Relaxed structures from a DFT study of N on O's site next to Zr on Al's site in Al2O3 (R-3c)

They can include metastable forms, forms that only their symmetry keeps from distorting, and reference structures, such as a clean host or a free molecule. Many lattices were held, and may come from another functional. Learned potentials proposed many of the starting structures, and made any amorphous part.

A supercell with the defect (31 Al, 1 N, 47 O and 1 Zr atoms), relaxed in r2SCAN:
80
Lattice="4.7596 8.2438 0 9.5191 0 0 4.7596 -2.7479 -8.6642" pbc="T T T"
Al 9.526 0.004 -8.428
Al 14.269 -0.001 -8.437
Al 11.904 4.107 -8.436
Al 16.652 4.127 -8.442
O 5.62 -1.424 -7.661
O 12.675 5.576 -7.651
O 10.471 -1.372 -7.616
O 12.635 -0.111 -7.582
O 7.845 -0.034 -7.644
O 10.246 1.483 -7.574
O 15.001 1.492 -7.588
O 12.82 2.742 -7.585
O 8.07 2.773 -7.6
O 10.251 3.997 -7.589
O 15.012 4.002 -7.594
O 17.377 5.606 -7.607
Al 7.133 1.461 -6.759
Al 9.467 5.455 -6.771
Al 11.904 1.369 -6.736
Al 14.337 5.491 -6.736
Al 11.905 -1.372 -6.26
Al 9.529 2.74 -6.253
Al 14.272 2.749 -6.256
Zr 7.181 -1.37 -6.066
O 4.065 -1.493 -5.429
N 8.966 -1.498 -5.403
O 11.217 0.119 -5.405
O 6.311 0.292 -5.376
O 8.582 1.386 -5.417
O 13.35 1.386 -5.406
O 11.168 2.61 -5.405
O 6.411 2.678 -5.426
O 8.769 4.209 -5.425
O 13.549 4.199 -5.41
O 10.897 5.309 -5.381
O 15.819 5.459 -5.437
Al 9.561 0.018 -4.565
Al 7.145 4.121 -4.574
Al 4.703 0.022 -4.537
Al 11.925 4.049 -4.531
Al 7.128 1.412 -4.069
Al 11.897 1.365 -4.091
Al 9.504 5.454 -4.081
Al 14.31 5.516 -4.092
O 8.045 0.006 -3.256
O 10.249 1.259 -3.251
O 10.269 6.975 -3.293
O 3.308 -0.001 -3.242
O 5.477 1.276 -3.218
O 12.623 2.843 -3.233
O 7.867 2.872 -3.244
O 5.687 4.129 -3.246
O 10.435 4.1 -3.222
O 7.874 5.382 -3.242
O 12.62 5.37 -3.248
O 15.034 6.986 -3.197
Al 9.514 2.737 -2.398
Al 4.76 2.764 -2.397
Al 7.151 6.865 -2.394
Al 11.905 6.866 -2.405
Al 4.765 0.013 -1.911
Al 9.526 -0.011 -1.927
Al 7.141 4.124 -1.924
Al 11.891 4.121 -1.912
O 1.661 -0.12 -1.088
O 6.411 -0.119 -1.094
O 4.029 1.495 -1.079
O 8.775 1.484 -1.111
O 10.968 2.742 -1.087
O 6.219 2.758 -1.085
O 4.038 4.02 -1.096
O 8.788 4.006 -1.079
O 6.421 5.601 -1.073
O 11.168 5.608 -1.085
O 8.612 6.857 -1.106
O 13.355 6.869 -1.089
Al 2.37 1.368 -0.259
Al 7.138 1.377 -0.251
Al 4.763 5.498 -0.245
Al 9.518 5.493 -0.24

A supercell with the defect (31 Al, 1 N, 47 O and 1 Zr atoms), relaxed in HSE06:
80
Lattice="4.7596 8.2438 0 9.5191 0 0 4.7596 -2.7479 -8.6642" pbc="T T T"
Al 9.526 0.005 -8.427
Al 14.268 -0.001 -8.437
Al 11.904 4.107 -8.435
Al 16.651 4.128 -8.441
O 5.621 -1.423 -7.659
O 12.672 5.578 -7.65
O 10.47 -1.371 -7.615
O 12.635 -0.111 -7.582
O 7.845 -0.035 -7.643
O 10.246 1.484 -7.574
O 15.002 1.491 -7.587
O 12.82 2.742 -7.585
O 8.07 2.774 -7.6
O 10.251 3.998 -7.588
O 15.012 4.002 -7.593
O 17.375 5.606 -7.606
Al 7.134 1.464 -6.759
Al 9.465 5.455 -6.772
Al 11.904 1.369 -6.737
Al 14.338 5.492 -6.734
Al 11.905 -1.372 -6.258
Al 9.53 2.741 -6.252
Al 14.272 2.749 -6.254
Zr 7.182 -1.369 -6.081
O 4.064 -1.493 -5.428
N 8.959 -1.501 -5.401
O 11.217 0.12 -5.406
O 6.315 0.283 -5.375
O 8.582 1.386 -5.418
O 13.351 1.385 -5.406
O 11.169 2.611 -5.405
O 6.411 2.675 -5.425
O 8.771 4.21 -5.425
O 13.549 4.197 -5.41
O 10.901 5.319 -5.38
O 15.818 5.46 -5.436
Al 9.56 0.016 -4.567
Al 7.145 4.12 -4.576
Al 4.704 0.022 -4.537
Al 11.926 4.051 -4.532
Al 7.128 1.41 -4.068
Al 11.897 1.365 -4.091
Al 9.506 5.456 -4.079
Al 14.309 5.517 -4.091
O 8.046 0.006 -3.254
O 10.249 1.259 -3.252
O 10.268 6.975 -3.289
O 3.308 -0.001 -3.242
O 5.478 1.275 -3.218
O 12.623 2.843 -3.233
O 7.867 2.871 -3.245
O 5.687 4.129 -3.247
O 10.436 4.099 -3.222
O 7.875 5.381 -3.241
O 12.619 5.368 -3.245
O 15.035 6.987 -3.196
Al 9.514 2.737 -2.401
Al 4.761 2.764 -2.399
Al 7.151 6.865 -2.396
Al 11.905 6.866 -2.406
Al 4.765 0.012 -1.91
Al 9.525 -0.011 -1.927
Al 7.141 4.124 -1.924
Al 11.891 4.122 -1.911
O 1.66 -0.12 -1.089
O 6.411 -0.119 -1.093
O 4.029 1.495 -1.079
O 8.776 1.485 -1.11
O 10.968 2.742 -1.087
O 6.219 2.758 -1.085
O 4.038 4.019 -1.095
O 8.789 4.005 -1.079
O 6.421 5.601 -1.072
O 11.168 5.608 -1.084
O 8.611 6.858 -1.105
O 13.355 6.869 -1.089
Al 2.37 1.367 -0.267
Al 7.138 1.378 -0.251
Al 4.763 5.498 -0.246
Al 9.518 5.493 -0.241

A supercell with the defect (31 Al, 1 N, 47 O and 1 Zr atoms), relaxed in PBEsol:
80
Lattice="4.7596 8.2438 0 9.5191 0 0 4.7596 -2.7479 -8.6642" pbc="T T T"
Al 9.524 0.003 -8.424
Al 14.269 -0.002 -8.435
Al 11.904 4.109 -8.434
Al 16.652 4.127 -8.44
O 5.624 -1.426 -7.66
O 10.47 -1.372 -7.615
O 12.635 -0.112 -7.581
O 7.841 -0.038 -7.643
O 10.244 1.484 -7.573
O 15.001 1.492 -7.588
O 12.82 2.743 -7.584
O 8.072 2.774 -7.599
O 10.251 3.996 -7.588
O 15.011 4 -7.594
O 12.672 5.581 -7.649
O 17.374 5.608 -7.605
Al 7.135 1.459 -6.761
Al 9.468 5.456 -6.773
Al 11.904 1.369 -6.738
Al 14.333 5.491 -6.738
Al 11.902 -1.373 -6.257
Al 9.53 2.742 -6.251
Al 14.274 2.748 -6.254
Zr 7.177 -1.369 -6.069
O 4.065 -1.495 -5.429
N 8.964 -1.498 -5.408
O 11.217 0.12 -5.405
O 6.311 0.289 -5.383
O 8.58 1.386 -5.417
O 13.349 1.386 -5.406
O 11.169 2.61 -5.405
O 6.412 2.675 -5.425
O 8.77 4.212 -5.424
O 13.552 4.201 -5.41
O 10.899 5.311 -5.389
O 15.815 5.458 -5.435
Al 9.558 0.018 -4.567
Al 7.145 4.12 -4.574
Al 4.703 0.02 -4.54
Al 11.928 4.052 -4.533
Al 7.129 1.412 -4.069
Al 11.897 1.366 -4.088
Al 9.504 5.456 -4.079
Al 14.311 5.515 -4.093
O 8.046 0.007 -3.257
O 10.269 6.976 -3.293
O 3.308 -0.001 -3.24
O 5.478 1.272 -3.22
O 10.248 1.259 -3.249
O 12.623 2.843 -3.231
O 7.868 2.874 -3.244
O 5.688 4.128 -3.246
O 10.439 4.102 -3.224
O 7.873 5.381 -3.241
O 12.622 5.368 -3.249
O 15.031 6.988 -3.199
Al 9.515 2.739 -2.401
Al 4.761 2.763 -2.398
Al 7.149 6.865 -2.396
Al 11.906 6.866 -2.409
Al 4.765 0.011 -1.909
Al 9.525 -0.009 -1.925
Al 7.141 4.124 -1.922
Al 11.893 4.121 -1.909
O 1.661 -0.121 -1.088
O 6.413 -0.12 -1.095
O 4.03 1.496 -1.078
O 8.776 1.486 -1.11
O 10.967 2.742 -1.086
O 6.218 2.757 -1.084
O 4.039 4.018 -1.094
O 8.789 4.005 -1.079
O 6.421 5.602 -1.073
O 11.169 5.61 -1.086
O 8.61 6.857 -1.105
O 13.354 6.869 -1.089
Al 2.37 1.368 -0.259
Al 7.138 1.378 -0.252
Al 4.763 5.498 -0.247
Al 9.518 5.493 -0.242

A supercell with the defect (31 Al, 1 N, 47 O and 1 Zr atoms), relaxed in RPBE:
80
Lattice="4.7596 8.2438 0 9.5191 0 0 4.7596 -2.7479 -8.6642" pbc="T T T"
Al 9.524 0.003 -8.424
Al 14.27 -0.002 -8.433
Al 11.904 4.109 -8.433
Al 16.652 4.127 -8.44
O 5.621 -1.425 -7.656
O 10.467 -1.372 -7.616
O 12.637 -0.109 -7.581
O 7.844 -0.034 -7.641
O 10.247 1.48 -7.573
O 15.002 1.489 -7.589
O 12.816 2.743 -7.584
O 8.068 2.773 -7.6
O 10.253 3.999 -7.589
O 15.013 4.004 -7.594
O 12.676 5.577 -7.647
O 17.377 5.604 -7.606
Al 7.134 1.459 -6.762
Al 9.469 5.456 -6.773
Al 11.904 1.369 -6.738
Al 14.334 5.492 -6.739
Al 11.903 -1.373 -6.257
Al 9.529 2.741 -6.251
Al 14.273 2.749 -6.255
Zr 7.181 -1.37 -6.055
O 4.063 -1.491 -5.429
N 8.971 -1.494 -5.41
O 11.216 0.116 -5.405
O 6.304 0.292 -5.385
O 8.583 1.384 -5.418
O 13.352 1.388 -5.406
O 11.166 2.611 -5.404
O 6.41 2.68 -5.425
O 8.767 4.207 -5.424
O 13.549 4.199 -5.411
O 10.901 5.304 -5.39
O 15.82 5.459 -5.435
Al 9.56 0.019 -4.567
Al 7.145 4.12 -4.573
Al 4.7 0.02 -4.539
Al 11.928 4.049 -4.533
Al 7.127 1.412 -4.069
Al 11.897 1.365 -4.088
Al 9.504 5.454 -4.08
Al 14.311 5.517 -4.095
O 8.041 0.005 -3.262
O 12.622 5.374 -3.253
O 10.272 6.972 -3.297
O 3.304 -0.002 -3.24
O 5.479 1.276 -3.219
O 10.25 1.262 -3.25
O 12.625 2.839 -3.231
O 7.869 2.869 -3.244
O 5.683 4.129 -3.247
O 10.434 4.101 -3.223
O 7.875 5.385 -3.241
O 15.034 6.984 -3.199
Al 9.515 2.738 -2.399
Al 4.761 2.764 -2.398
Al 7.15 6.865 -2.395
Al 11.906 6.866 -2.409
Al 4.764 0.013 -1.909
Al 9.526 -0.01 -1.925
Al 7.141 4.124 -1.922
Al 11.891 4.121 -1.909
O 1.66 -0.117 -1.087
O 6.411 -0.116 -1.096
O 4.027 1.493 -1.077
O 8.774 1.481 -1.111
O 10.971 2.741 -1.085
O 6.222 2.758 -1.084
O 4.036 4.023 -1.095
O 8.787 4.008 -1.079
O 6.42 5.598 -1.072
O 11.166 5.606 -1.087
O 8.615 6.857 -1.106
O 13.358 6.869 -1.09
Al 2.371 1.368 -0.253
Al 7.138 1.378 -0.252
Al 4.764 5.498 -0.247
Al 9.518 5.492 -0.242
